Simulation summary

Ca4PbTe5 (space group I4/mmm) / PET-OMAD-S (machine-learned potential) / bulk modulus: 41 GPa